Computed values

At the r²SCAN+rVV10 level, the reaction [C6H6N]* + MoO2Cl2 → Cl* + [C6H6N]MoO2Cl at a full inhibitor layer of aniline (bound by aniline + OH* → C6H6N* + H2O; 2.7 per nm²) on amorphous MoO3 slab with a surface OH density of 4.1 per nm², modeling the native oxide on molybdenum (A = 1.46 nm² per cell) (remark: an unconfirmed saddle; one patch of a glass that a learned potential made) shows a reacting Mo-N distance at the transition state (shorter of two) of 2.22 Å, a reacting Mo-N distance at the transition state (longer of two) of 2.29 Å, a reacting Cl-Mo distance at the transition state (shorter of two) of 2.41 Å and a reacting Cl-Mo distance at the transition state (longer of two) of 3.06 Å. At the r²SCAN+rVV10 level, the reaction N-H* + MoF6 → N-MoF5* + HF at a full inhibitor layer of acetic acid (bound by AcOH + NH2* → C2H3O2* + NH3; 4.3 per nm²), less one molecule per cell, on a-Si3N4 surface bearing 4.3 NH2 groups and 4.3 NH groups per nm² (A = 1.16 nm² per cell) (remark: one patch of a glass that a learned potential made; the slab has a lower form) shows a reacting Mo-N distance at the transition state of 2.02 Å, a reacting N-H distance at the transition state (shorter of two) of 1.32 Å, a reacting N-H distance at the transition state (longer of two) of 2.62 Å, a reacting Mo-F distance at the transition state of 2.26 Å and a reacting H-F distance at the transition state of 1.11 Å. At the r²SCAN+rVV10 level, the reaction [C6H7N]* + MoO2Cl2 → [C6H7N]·MoO2Cl2 at a full inhibitor layer of aniline (bound by aniline → aniline*; 0.9 per nm²) on amorphous Al2O3 with 7.2 F per nm² (1.11 nm² cell) (remark: one patch of a glass that a learned potential made; the slab has a lower form) shows a reacting Mo-N distance at the transition state of 2.83 Å and a reacting N-Al distance at the transition state of 2.69 Å. According to r²SCAN+rVV10, the reaction [C5H4N]* + Mo(CO)6 → [C5H4N]Mo(CO)5* + CO at a full inhibitor layer of pyridine (bound by pyridine → C5H4N* + ½ H2; 4.7 per nm²) on clean (110) surface of tungsten (A = 1.48 nm² per cell) has a reacting Mo-N distance at the transition state of 2.89 Å and a reacting Mo-C distance at the transition state of 2.83 Å. According to r²SCAN+rVV10, the reaction Mo(NtBu)2(NMe2)2 → Mo(NtBu)2(NMe2)* + NMe2* (Mo(NtBu)2(NMe2)2 = bis(tert-butylimido)bis(dimethylamido)molybdenum) at a full inhibitor layer of bis(dimethylamino)dimethylsilane (bound by SiMe2(NMe2)2 → SiC4H12N* + C2H6N*; 1.1 per nm²) on bare (100) face of TiN (A = 1.78 nm² per cell) has a reacting Mo-N distance at the transition state of 2.90 Å and a reacting N-Ti distance at the transition state of 2.22 Å. According to r²SCAN+rVV10, the reaction [C6H17N2Si]* + Mo(cht)(CO)3 → [C6H17N2Si]Mo(cht)(CO)2* + CO (Mo(cht)(CO)3 = tricarbonyl(cycloheptatriene)molybdenum) at a full inhibitor layer of bis(dimethylamino)dimethylsilane (bound by SiMe2(NMe2)2 → SiC6H17N2* + ½ H2; 2.0 per nm²) on clean (110) surface of molybdenum (A = 1.54 nm² per cell) (remark: an unconfirmed saddle) has a reacting Mo-N distance at the transition state of 2.59 Å and a reacting Mo-C distance at the transition state of 2.57 Å.